Calculated properties

harmonic transition-state theory on r2SCAN+rVV10//rev-vdW-DF2 predicts that the reaction Mo(N(CH3)2)4* → Mo(CH3NCH2)(N(CH3)2)3* + H* on Mo(110) (remark: the same calculation in rev-vdW-DF2 missed its lab check on barriers) has a log10 of the forward rate constant in s⁻¹ (200 °C) of 9.6, a log10 of the forward rate constant in s⁻¹ (300 °C) of 10.2, a log10 of the forward rate constant in s⁻¹ (400 °C) of 10.6, a log10 of the backward rate constant in s⁻¹ (300 °C, per site at unit coverages) of -2.7 and a log10 of the reaction probability per collision from the gas (300 °C) of 0.0. harmonic transition-state theory on RPBE//rev-vdW-DF2 predicts that the Langmuir–Hinshelwood step cyclo[C(CH(CH2)(CH3))CHCC(CH3)(O)CHCH](a) + O(a) → cyclo[C(CH(CH2)2)CHCC(CH3)(O)CHCH](a) + OH(a) over Ru(10-15) has a log10 of the forward rate constant in s⁻¹ (200 °C, per site at unit coverages) of -10.0, a log10 of the forward rate constant in s⁻¹ (300 °C, per site at unit coverages) of -6.1, a log10 of the forward rate constant in s⁻¹ (400 °C, per site at unit coverages) of -3.4 and a log10 of the backward rate constant in s⁻¹ (300 °C, per site at unit coverages) of 0.2. harmonic transition-state theory on RPBE//rev-vdW-DF2 gives the reaction (Cp)* → CHCHCHCHCH* on Al/Rh-terminated RhAl(110) a log10 of the forward rate constant in s⁻¹ (200 °C) of -5.2, a log10 of the forward rate constant in s⁻¹ (300 °C) of -2.1, a log10 of the forward rate constant in s⁻¹ (400 °C) of 0.1 and a log10 of the backward rate constant in s⁻¹ (300 °C) of 8.5. harmonic transition-state theory on rev-vdW-DF2 predicts that SiHF_ads → SiH_ads + F_ads on silicon-terminated tetragonal MoSi2(112) (remark: this method missed its lab check on barriers; the surface itself rearranges) has a log10 of the forward rate constant in s⁻¹ (200 °C) of 6.9, a log10 of the forward rate constant in s⁻¹ (300 °C) of 7.9, a log10 of the forward rate constant in s⁻¹ (400 °C) of 8.6 and a log10 of the backward rate constant in s⁻¹ (300 °C, per site at unit coverages) of 4.9. harmonic transition-state theory on RPBE//rev-vdW-DF2 predicts that *CH3 + *O → *CH2 + *OH on Cu(111) has a log10 of the forward rate constant in s⁻¹ (200 °C, per site at unit coverages) of 1.8, a log10 of the forward rate constant in s⁻¹ (300 °C, per site at unit coverages) of 3.7, a log10 of the forward rate constant in s⁻¹ (400 °C, per site at unit coverages) of 5.1 and a log10 of the backward rate constant in s⁻¹ (300 °C, per site at unit coverages) of 5.7. harmonic transition-state theory on rev-vdW-DF2 predicts that the reaction AlH(acac)* → Al(acac)* + H* on Al-terminated θ-CuAl2(001) (acac: acetylacetonate) (remark: this method missed its lab check on barriers; the surface itself rearranges) has a log10 of the forward rate constant in s⁻¹ (200 °C) of 3.1, a log10 of the forward rate constant in s⁻¹ (300 °C) of 4.9, a log10 of the forward rate constant in s⁻¹ (400 °C) of 6.2 and a log10 of the backward rate constant in s⁻¹ (300 °C, per site at unit coverages) of 10.3. harmonic transition-state theory on RPBE//rev-vdW-DF2 gives splitting of chemisorbed CH3CHCHC into adsorbed CH2CHCHC and a hydrogen adatom on Si-terminated C54-type TiSi2(111) (remark: the surface itself rearranges) a log10 of the forward rate constant in s⁻¹ (200 °C) of 2.6, a log10 of the forward rate constant in s⁻¹ (300 °C) of 4.4, a log10 of the forward rate constant in s⁻¹ (400 °C) of 5.7 and a log10 of the backward rate constant in s⁻¹ (300 °C, per site at unit coverages) of 6.4. harmonic transition-state theory on r2SCAN+rVV10//rev-vdW-DF2 predicts that the reaction Ir(chd)* + O* → Ir* + cyclo[CH(O)CHCH2CH2CHCH]* on Ir(111) (chd: 1,3-cyclohexadiene) (remark: the same calculation in rev-vdW-DF2 missed its lab check on barriers; the saddle is only one stage's, and another may be higher; a much lower path may exist; DFT didn't follow the whole path) has a log10 of the forward rate constant in s⁻¹ (200 °C, per site at unit coverages) of -12.1, a log10 of the forward rate constant in s⁻¹ (300 °C, per site at unit coverages) of -8.0, a log10 of the forward rate constant in s⁻¹ (400 °C, per site at unit coverages) of -5.1 and a log10 of the backward rate constant in s⁻¹ (300 °C, per site at unit coverages) of 2.8. harmonic transition-state theory on r2SCAN+rVV10//rev-vdW-DF2 predicts that the TaCl5* + AlCl3* → AlCl4* + TaCl4* step on the (110) surface of Al3Ta with Al termination (remark: the same calculation in rev-vdW-DF2 missed its lab check on barriers; close to its periodic image, so may depend on the cell's size; the barrier may be too low, as DFT didn't follow the whole path) has a log10 of the forward rate constant in s⁻¹ (200 °C, per site at unit coverages) of 3.4, a log10 of the forward rate constant in s⁻¹ (300 °C, per site at unit coverages) of 4.9 and a log10 of the forward rate constant in s⁻¹ (400 °C, per site at unit coverages) of 6.0. harmonic transition-state theory on rev-vdW-DF2 predicts that AlH2I(ads) → AlHI(ads) + H(ads) on Al-terminated Al3Ti(110) (remark: this method missed its lab check on barriers) has a log10 of the forward rate constant in s⁻¹ (200 °C) of 9.4, a log10 of the forward rate constant in s⁻¹ (300 °C) of 10.2, a log10 of the forward rate constant in s⁻¹ (400 °C) of 10.7, a log10 of the backward rate constant in s⁻¹ (300 °C, per site at unit coverages) of 10.4 and a log10 of the reaction probability per collision from the gas (300 °C) of 0.0. harmonic transition-state theory on RPBE//rev-vdW-DF2 gives the reaction CH3C(CH2)C(CH2)CH2* → CH2C(CH2)C(CH2)CH2* + H* on Ru/Si-terminated CsCl-type RuSi(110) a log10 of the forward rate constant in s⁻¹ (200 °C) of 4.6, a log10 of the forward rate constant in s⁻¹ (300 °C) of 6.0, a log10 of the forward rate constant in s⁻¹ (400 °C) of 7.1 and a log10 of the backward rate constant in s⁻¹ (300 °C, per site at unit coverages) of 9.7. harmonic transition-state theory on rev-vdW-DF2 predicts that the dissociation of adsorbed MoCl into adsorbed Mo and Cl on Si-terminated Mo3Si(110) (remark: this method missed its lab check on barriers) has a log10 of the forward rate constant in s⁻¹ (200 °C) of 1.8, a log10 of the forward rate constant in s⁻¹ (300 °C) of 3.6, a log10 of the forward rate constant in s⁻¹ (400 °C) of 4.9 and a log10 of the backward rate constant in s⁻¹ (300 °C, per site at unit coverages) of 12.0.